Computed values

Compound & Case & Theory & Remark & Result \\
\hline
CH$_{2}$OH(a) → HCHO(a) + H(a) on the Ru(0001) facet & - & optB88-vdW//rev-vdW-DF2 & the same calculation in rev-vdW-DF2 missed its lab check & reaction barrier measured from the adsorbed reactant 0.75 eV \\
glassy As$_{2}$Se$_{3}$ & reaction As-As + H2O → As-OH + H-As of one molecule with one As-As bond, search over bonds of this kind, lowest result & rev-vdW-DF2 on r2SCAN+rVV10 geometries & barely checked against measurements; a learned potential made the glass; probably about 0.2 eV too low, to judge by coupled cluster on molecules; a higher saddle may lie on the way & relative TS energy ΔE$_{TS}$ (w.r.t. the gas-phase reactant and guest-free glass) 0.86 eV \\
gas-phase reaction Cu(hfac)(CNMe) → Cu(hfac) + CNMe & CNMe: methyl isocyanide, hfac: hexafluoroacetylacetonato & PBE0-D3(BJ) & - & Cu-C internuclear distance to the outgoing ligand in the undissociated reactant 1.798 angstrom; total Wiberg-Mayer bond order to the leaving ligand 0.64; k$_{rel}$ (relaxed force constant) of the bond undergoing dissociation 246 N/m; Bader fragment charge of the leaving ligand before dissociation 0.05 e; electronic dissociation energy to unrelaxed fragments 218 kJ mol⁻¹ \\
ZB gallium arsenide & gallium-on-arsenic antisite defect (Ga$_{\mathrm{As}}$), charge +1, spin 3/2, about Td symmetry, nucleus: Ga with 3 As at 2.44 Å and 1 Ga at 2.56 Å, 2.56 Å from the atom with the most spin, mean of 4 alike & r2SCAN on HSE06 geometries & the ground state is unsure & net spin within the atom's Voronoi cell 0.190 electrons \\